Calculated properties

According to DFT (LDA), CrSi$_2$ in #181 ((0001) biaxial strain, ε = -0.75%) has a calculated energy gap of 0.3 eV. In experiments on unstrained CrSi2 (C40, P6222), the band gap is 0.35 eV (thermal gap, resistivity and Hall effect).
According to DFT-PBE, TaNiSi4 in R-3m has a DOS near E$_F$ (about ±0.2 eV) of 0.471 states/eV per atom.
At the DFT-PBE level, LuOF in R-3m shows a calculated lowest direct bandgap of 3.642 eV.
At the DFT-PBE level, B$_2$Ca$_3$Ni$_7$ in #166 shows a ΔH$_f$ of -0.3 eV per atom.
According to PBE+U, Ba$_3$FeO$_6$Rh in #167 has an average volume per atom of 15 Å³ per atom.
According to MACE-MPA-0+D3(BJ) (machine-learned potential), Mo$_3$S$_7$TeW in #156 has a Hill shear modulus of 37.97 GPa, a VRH-averaged elastic modulus E of 95.20 GPa, an elastic modulus C$_{11}$ of 253.3 GPa, an elastic modulus C$_{12}$ of 56.47 GPa, an elastic modulus C$_{13}$ of 10.44 GPa and an elastic modulus C$_{33}$ of 61.89 GPa.
At the rev-vdW-DF2 level, CuGaIn$_4$S$_8$ in #216 ((111) plane strained biaxially by +2%, remaining dimensions unchanged) shows a calculated energy gap of 0.0 eV.
According to DFT-r2SCAN, Ba3ZrHf2O9 in P4/mmm has a density of 7.623 g/cm³, a mean nearest-neighbour (NN) spacing of 2.256 Å, a unit-cell parameter a of 4.177 Å, a unit-cell edge length c of 12.54 Å and a mean distance d$_{avg}$ of the 6 nearest atoms from the Hf site of 2.085 Å.